First-principles data

| Crystal | Case | Theory | Remark | d(Cl–La) of the new bond in the product [Å] |
|---|---|---|---|---|
| LaF3(0001) | ligand transfer F* + TiCl4 → Cl* + TiFCl3, which hands Cl to a top La atom (originally bonded to 9 F; already with 2 Cl in place of as many F), 1.33 nm² cell | r²SCAN+rVV10 | other bonds change too | 2.91 |